Calculated properties

Within GGA-PBEsol, Cd3 Mg1 S4 in P-43m, cubic (under biaxial strain of -0.8% in the (001) plane) (remark: without LO-TO splitting) is found to have a maximum zone-center phonon frequency (no LO-TO splitting) of 335 cm^-1. Within r²SCAN+rVV10, Al1 Pt7 in Fm-3m, cubic (keeping the Ir₇Al lattice) (remark: doubtful) is found to have a DOS within ~0.2 eV of E_F of 0.939 states/eV per atom. SrNiF6 in R-3m (-4.5% biaxial strain in the (11-20) plane) was studied in GGA-PBEsol, where its average in-plane stress (σ_xx + σ_yy)/2 (tensile > 0) equals -7.193 GPa. Within PBEsol+SOC, W5Mo3 in Pm is found to have a theoretical band gap of 0.0 eV. Fe4 Si3 Ti1 in P4/mmm, tetragonal was studied in HSE06 hybrid DFT, where its formation energy per atom equals -0.2 eV per atom. Ge2 Mg1 Se2 Te1 in Immm, orthorhombic was studied in TASK, where its theoretical smallest direct gap equals 1.142 eV. Al2 Mg1 O6 Ti1 in R3, rhombohedral (under uniaxial strain of -1.2% in the [0001] direction) was studied in G0W0+BSE, where its exciton binding energy (lowest direct state) equals 1.289 eV, its energy of the first bright exciton equals 5.338 eV and its refractive index at 589 nm including excitonic effects equals 1.944. Ti5MoN6 in P-62m (on the lattice of W5MoN6) was studied in GGA-PBEsol, where its DOS within ~0.4 eV of E_F equals 0.540 states/eV per atom, its spin polarization ratio near the Fermi energy equals -3.29 % and its highest spin moment of any atom equals 0.506 μ_B. Within r²SCAN-L, Cd1 Na2 S2 Se2 Si1 in Fmm2, orthorhombic (remark: doubtful) is found to have a m_h* (harmonic average over directions) of 1.103 m₀. Fr1 Nb1 S4 Tl2 in I-42m, tetragonal (under uniaxial strain of +0.8% in the [110] direction) was studied in r2SCAN meta-GGA, where its elastic strain energy equals 0.025 meV atom⁻¹ and its longitudinal stress in uniaxial tension (+) or compression (−) equals 0.026 GPa. Within r2SCAN meta-GGA, Sc4Ga3Si5 in Cm is found to have a formation energy per atom of -0.5 eV per atom. Hg2 S4 Se1 Zn3 in Imm2, orthorhombic (keeping the Cd₂Zn₃S₄Se lattice) was studied in rMS-RPBEl, where its theoretical smallest direct gap equals 0.792 eV.